First-principles data

At the GW (G0W0@PBEsol) level, ScGa2AlO6 in Cm shows a calculated band gap of 5.18 eV.

According to GW (G0W0@PBE), HfSiC2 in P63mc has a calculated band gap of 1.44 eV.

At the GLLB-SC level, Sr2PdO3 in Immm (+2% uniaxial strain along [001]) shows a calculated band gap of 0.92 eV.

At the hybrid DFT (HSE06) level, CeOSe in F-43m shows a calculated band gap of 2.04 eV.

In the lab, unstrained LiCdP (half-Heusler, F-43m) shows a band gap of 1.3 eV. According to GW (G0W0@PBEsol), LiCdP in F-43m (with the lattice vectors of LiZnP) has a calculated band gap of 1.55 eV.

At the PBE+D3(BJ) level, Mg3ZnO4 in Pm-3m shows a calculated band gap of 2.31 eV.

According to DFT (LDA), NaYBi6 in P4/mmm (+2.25% strain along [001], no Poisson relaxation) has a calculated band gap of 0.00 eV.

In the lab, HfO2 (monoclinic, P21/c) shows a band gap of 5.7 eV. According to DFT (PBEsol), anatase HfO2 in I41/amd has a calculated band gap of 4.28 eV.